Simulation summary

monoclinic Mo₃TaGe₄Si₄ (Pm) by OFR2 -> electronic DOS in a window of about ±0.4 eV centered on the Fermi energy 0.215 states/eV per atom
(010)-oriented orthorhombic MnCa₂O₄ surface (Pbam), 13.9 Å thick film by TASK -> largest local magnetic moment (spin contribution) 3.197 Bohr magnetons
Hf2GaN (R-3m), (11-20) surface, 6.4 Å film by DFT-HSE06 -> electronic DOS in a window of about ±0.2 eV centered on the Fermi energy 0.446 states/eV per atom
RhTeBr (P3m1), sheet, 3 layers by HSE06+D3(BJ) (remark: doubtful) -> electron affinity (EA) 3.78 eV
monoclinic In₃NAsSb (Cm), neutral missing In atom (site 2 of 3), supercell size: 36 atoms by DFT-r2SCAN -> displacement d_max of the most displaced host atom 0.575 Å
(101̄0)-oriented hexagonal InPdHf surface (P6̄2m), 6.6 Å thick film by DFT-r2SCAN -> E_vac − EF 4.21 eV
rhombohedral SrKBr₃ (R3̄) by MACE-MPA-0 (machine-learned potential) -> polycrystalline shear modulus in the Voigt-Reuss-Hill approximation 5.14 GPa, Hill-averaged Young's modulus 13.79 GPa, elastic stiffness constant C11 23.04 GPa, elastic stiffness constant C12 12.61 GPa, elastic stiffness constant C13 10.64 GPa, elastic stiffness constant C33 17.94 GPa
(112̄0)-oriented alpha-CTa₂ surface, 6.2 Å thick film by DFT-r2SCAN -> mean distance to the closest neighbouring atom 2.119 Å, z_max − z_min of the slab's atomic positions 4.558 Å, shortest interatomic contact 2.095 Å
Ba5InAl5 (P-6m2), Ga substituting for Al (4-fold site), 1 in 15 by rev-vdW-DF2 (remark: doubtful: it includes the strain energy of another functional's geometry) -> ΔE_sub -0.21 eV
Au2In6Sn (P-3m1) by DFT-HSE06 (remark: doubtful: it includes the strain energy of another functional's geometry) -> formation energy from the elements -0.15 eV/atom
triclinic Ga₃Al₃P₅As (P1) by GFN1-xTB (tight binding) -> longitudinal sound velocity vl (polycrystalline) 5.829 km s⁻¹, transverse wave speed cT in a polycrystalline solid 3.307 km s⁻¹, θD^el 390.7 K
tetragonal Ni₄Fe₃Mn₃ (P4/mmm) by MEAM (force field) -> lowest Γ-point phonon frequency excluding acoustic modes (imaginary reported as negative) 50.94 cm^-1